Simulation summary

At the r2SCAN+SOC level, a neutral tin-on-indium antisite defect in Y3RhPd2In2Sn [No. 8] (vs. pure elements, 27 atoms/cell) (remark: doubtful: it includes the strain energy of another functional's geometry) shows a formation enthalpy of -0.40 eV. At the HSE06 level, a neutral cadmium vacancy (next to 1 Se and 3 Te) in Cd3ZnSeTe3 [No. 6] (vs. pure elements, 32 atoms/cell) (remark: doubtful: it includes the strain energy of another functional's geometry) shows a formation enthalpy of 3.26 eV. At the HSE06 level, a neutral silicon-on-bismuth antisite defect in Sc5Si2Bi [No. 69] (vs. pure elements, 32 atoms/cell) (remark: doubtful: it includes the strain energy of another functional's geometry) shows a formation enthalpy of 0.09 eV. At the GAM level, a neutral germanium interstitial in Ge11Si [No. 1] (Ge-rich case, periodic cell with 36 atoms) (remark: doubtful: it includes the strain energy of another functional's geometry) shows a formation enthalpy of 4.10 eV. At the rev-vdW-DF2 level, a neutral selenium vacancy (site 6 of 6) in Cd5Zn3Se6Te2 [No. 160] (vs. pure elements, 48 atoms/cell) (remark: doubtful: it includes the strain energy of another functional's geometry) shows a formation enthalpy of 2.68 eV. At the optB88-vdW level, a neutral boron vacancy (site 1 of 2) in TiWB2 [No. 38] (vs. pure elements, 28 atoms/cell) (remark: doubtful: it includes the strain energy of another functional's geometry) shows a formation enthalpy of 2.73 eV. At the PBEsol level, a neutral chlorine vacancy in a sheet of Ag2HfCl6 (vs. pure elements, 36 atoms/cell) shows a formation enthalpy of 3.10 eV. At the MACE-MPA-0 (machine-learned potential) level, a neutral Ni-on-Sc antisite in ScIrNiIn [F-43m] (32-atom cell, from the pure elements) shows a formation enthalpy of 2.43 eV. At the LDA level, a neutral aluminum-on-lithium antisite defect in Rb2LiAlH6 [No. 164] (vs. pure elements, 60 atoms/cell) (remark: doubtful: it includes the strain energy of another functional's geometry) shows a formation enthalpy of 2.74 eV. According to r2SCAN+D3(BJ)-ATM, a neutral scandium vacancy (14-fold site) in Sc3Rh7P4 [No. 12] (vs. pure elements, 28 atoms/cell) (remark: doubtful: it includes the strain energy of another functional's geometry) has a formation enthalpy of 3.95 eV. According to SevenNet-l3i5 (machine-learned potential), a neutral sulfur vacancy (site 3 of 7) in Hf3TiS7Se [No. 8] (vs. pure elements, 36 atoms/cell) (remark: doubtful: it includes the strain energy of another functional's geometry) has a formation enthalpy of 2.38 eV. According to HSE06, a neutral yttrium-on-aluminum antisite defect in Y3Zn9Al2 [No. 12] (vs. pure elements, 28 atoms/cell) (remark: doubtful: it includes the strain energy of another functional's geometry) has a formation enthalpy of 1.53 eV. At the HSE06 level, a neutral gallium interstitial in La2PtZn3Ga4 [No. 115] (vs. pure elements, 30 atoms/cell) (remark: doubtful: it includes the strain energy of another functional's geometry) shows a formation enthalpy of 1.55 eV. At the r2SCAN+rVV10 level, a neutral nitrogen vacancy (site 4 of 4) in Al2B5N7 [No. 8] (vs. pure elements, 42 atoms/cell) (remark: doubtful: it includes the strain energy of another functional's geometry) shows a formation enthalpy of 7.80 eV. At the PBEsol level, a neutral selenium vacancy (site 2 of 2) in Zn8S4Se3Te [No. 25] (vs. pure elements, 32 atoms/cell) shows a formation enthalpy of 3.38 eV. At the PBEsol level, a neutral scandium-on-aluminum antisite defect in L12 scandium trialuminide (Sc-rich case, periodic cell with 32 atoms) shows a formation enthalpy of 0.05 eV. At the r2SCAN level, a neutral cadmium-on-iodine antisite defect (3-fold site) in CdSb6S8I4 [No. 2] (vs. pure elements, 38 atoms/cell) shows a formation enthalpy of 2.25 eV. According to HSE06, a neutral I-on-Bi antisite in LaBi2O4I [P4/mmm] (32-atom cell, from the pure elements) (remark: doubtful: it includes the strain energy of another functional's geometry) has a formation enthalpy of 3.47 eV. At the PBEsol level, a neutral selenium-on-cobalt antisite defect in a sheet of CoPtSe4 (vs. pure elements, 36 atoms/cell) shows a formation enthalpy of 1.02 eV. At the PET-OMAD-S (machine-learned potential) level, a neutral silicon vacancy (site 4 of 6) in SnSi6Ge7 [No. 8] (vs. pure elements, 42 atoms/cell) shows a formation enthalpy of 2.12 eV. At the r2SCAN-L level, a neutral Nb vacancy (15-fold site) in Nb6CP2 [C2/m] (27-atom cell, from the pure elements) (remark: doubtful: it includes the strain energy of another functional's geometry) shows a formation enthalpy of 2.60 eV. At the PBEsol level, a neutral palladium vacancy (site 1 of 3) in CrPd3 [No. 69] (Pd-rich case, periodic cell with 32 atoms) shows a formation enthalpy of 1.77 eV. According to HSE06, a neutral zinc vacancy in BeZnTe2 [No. 115] (vs. pure elements, 32 atoms/cell) (remark: doubtful: it includes the strain energy of another functional's geometry) has a formation enthalpy of 3.09 eV. According to SevenNet-0+D3(BJ) (machine-learned potential), a neutral selenium vacancy (next to 6 In) in In2Bi2Se5 [No. 164] (vs. pure elements, 36 atoms/cell) has a formation enthalpy of 1.36 eV.